First-principles data

r2SCAN+rVV10 predicts that Re_4 on ML 1T-HfS2 (energetically preferred flat adsorption geometry) (remark: the flat form isn't level) has a smallest Re-Re separation within the cluster of 2.27 Å, a distance to the nearest surface S atom of 2.24 Å, a Q_Bader of the cluster of 1.09 e, a cluster-projected net spin moment, Hirshfeld scheme of 1.2 Bohr magnetons and a cluster–support adhesion energy, E_adh (gas-phase cluster fixed in the adsorbed geometry as reference, positive for binding) of 8.60 eV.

r2SCAN+rVV10 gives a cluster of 2 rhenium atoms on a clean NiSi(010) surface, orientation given in Pnma with b the shortest axis (lowest energy found, reactions with the surface allowed) (remark: may include a change of the surface itself; it reacts with the surface, and a lower structure may well be missing; the thin slab distorts; the surface is metastable, as it has a lower form) a smallest Re-Re separation within the cluster of 2.68 Å, a distance to the nearest surface Si atom of 2.33 Å, a Q_Bader of the cluster of -0.88 e, a cluster-projected net spin moment, Hirshfeld scheme of 0.0 Bohr magnetons and a cluster–support adhesion energy, E_adh (gas-phase cluster fixed in the adsorbed geometry as reference, positive for binding) of 12.94 eV.

DFT (PBEsol) predicts that a 3-atom Re cluster on bare RuAl(110) (lowest heaped or upright form) has a smallest Re-Re separation within the cluster of 2.30 Å, a distance to the nearest surface Ru atom of 2.41 Å, a Q_Bader of the cluster of -0.43 e, a cluster-projected net spin moment, Hirshfeld scheme of 0.7 Bohr magnetons and a cluster–support adhesion energy, E_adh (gas-phase cluster fixed in the adsorbed geometry as reference, positive for binding) of 10.92 eV.

r2SCAN+rVV10 predicts that a 2-atom Re cluster on β-Si3N4(10-10) with 4.5 NH2 and 4.5 NH per nm² (energetically preferred flat adsorption geometry) (remark: may include a change of the surface itself; the flat form isn't level) has a smallest Re-Re separation within the cluster of 2.12 Å, a distance to the nearest surface N atom of 2.23 Å, a Q_Bader of the cluster of -0.04 e, a cluster-projected net spin moment, Hirshfeld scheme of 1.7 Bohr magnetons and a cluster–support adhesion energy, E_adh (gas-phase cluster fixed in the adsorbed geometry as reference, positive for binding) of 2.45 eV.